First-principles data

According to DFT (PBEsol), La2InGaO6 (space group R-3) has a mass density of 7.236 g/cm^3, an avg. NN distance rNN of 2.076 Å, a length of lattice vector a of 5.725 Å, a lattice parameter c of 13.54 Å, an average distance between Ga and its 6 nearest neighbours of 1.985 Å and an average distance between In and its 6 nearest neighbours of 2.145 Å.